Calculated properties

compound	symmetry	method	remark	formation energy from the elements [eV/atom]
HfNb2MoS8	Imm2	rev-vdW-DF2	-	-1.2
LiBaBiICl5	P1	r²SCAN	-	-1.8
InAl2NAsP	Pm	SevenNet-0 (machine-learned potential)	-	-0.4
Rb3K2LiBi2	R-3m	r²SCAN	-	-0.5
C4H6N6O3	C2/c	r2SCAN+D3(BJ)	-	-0.1
Mn5Al6	Immm	PET-OMat-S (machine-learned potential)	-	-0.2
Pb4HgS5	R-3m	SOGGA11	doubtful: it includes the strain energy of another functional's geometry	-0.4
In2Ga3As5	Imm2	HSE06	-	-0.4
Y2CoCuO6	R-3	RPA@r2SCAN	-	-2.3
LaAg2Pb2	I4/mmm	revTPSS	doubtful: it includes the strain energy of another functional's geometry	-0.2
Sr2ScBiO6	Fm-3m	TM	-	-2.5
Pd4Al	I4/m	r²SCAN	-	-0.5